HSE06 hybrid DFT predicts that Al2B3N4As (Imm2) (on the lattice of Al2B3N4P) has a calculated Eg of 1.11 eV.